Simulation summary

We ran PET-OMat-S (machine-learned potential) on BaN₂ (#15) (ε_[100] = -2.4%, uniaxial) and found that its energy relative to the unstrained cell is 1.054 meV/atom and its uniaxial stress, positive in tension is -0.780 GPa. When HfWN2 (P-6m2) (-1.5% uniaxial strain along [1-100]) is calculated with PET-OMat-S (machine-learned potential), the energy relative to the unstrained cell is 1.724 meV/atom and the uniaxial stress, positive in tension is -3.287 GPa. We ran MACE-MPA-0+D3(BJ) (machine-learned potential) on TeF₄ (#19) (strained +4.5% in shear between [001] and [010]) and found that its energy relative to the unstrained cell is 1.936 meV/atom and its shear stress is 0.819 GPa. We ran DFT (PBE) on SiO2 (P6322) (+2.4% biaxial strain in the (10-10) plane, other dimensions held) and found that its energy relative to the unstrained cell is 10.39 meV/atom and its mean in-plane stress, positive in tension is 4.192 GPa. When Cu2ZnSnS4 (I-4) (+3% biaxial strain in the (001) plane, other dimensions held) is calculated with r2SCAN meta-GGA, the energy relative to the unstrained cell is 16.40 meV/atom and the mean in-plane stress, positive in tension is 4.288 GPa. When Sc2GaAlO6 (Cm) (+1.2% biaxial strain in the (100) plane) is calculated with PET-OMat-S (machine-learned potential), the energy relative to the unstrained cell is 1.638 meV/atom and the mean in-plane stress, positive in tension is 2.004 GPa. We ran DFT (PBE) on a 2D sheet of ordered W₀.₅Mo₀.₅O₃ (ε_biax = +1.6% in plane) and found that its energy relative to the unstrained cell is 4.481 meV/atom and its mean in-plane stress, positive in tension is 2.698 N/m. We ran PBE+D3 on Ga4Te3Se (P3m1) (+3% uniaxial strain along [0001]) and found that its energy relative to the unstrained cell is 1.916 meV/atom and its uniaxial stress, positive in tension is 0.706 GPa. We ran PET-OMat-S (machine-learned potential) on CeZn₅ (#191) (under biaxial strain of -1.2% in the (112̄0) plane) and found that its energy relative to the unstrained cell is 2.158 meV/atom and its mean in-plane stress, positive in tension is -1.668 GPa. When Fe₄CoPt₅ (#123) (ε_[100] = -2.25%, uniaxial) is calculated with PET-OMat-S (machine-learned potential), the energy relative to the unstrained cell is 9.622 meV/atom and the uniaxial stress, positive in tension is -11.03 GPa. When Sc₂AlN₃ (#164) (uniaxial [11̄00] strain of +3%, laterally clamped) is calculated with MACE-MPA-0 (machine-learned potential), the energy relative to the unstrained cell is 11.82 meV/atom and the uniaxial stress, positive in tension is 11.71 GPa. We ran PBE+D3(BJ) on ordered Ta₁.₅Nb₁.₅Br₈ (#8) ((001) in-plane biaxial strain of +1%, no out-of-plane cell relaxation) and found that its energy relative to the unstrained cell is 1.800 meV/atom and its mean in-plane stress, positive in tension is 1.240 GPa.